formula	space group	case	functional	ionization potential [eV]
Na2CdSnSe4	C2/m	(010) surface, 6.0 Å film	PBE0@PBE	5.53